W11MoO36 in Pmmm by DFT-r2SCAN -> electron effective mass m* 0.40 m0
NaCuMnCl6 in P312 by r2SCAN+U -> mean atomic volume 23.1 Å^3/atom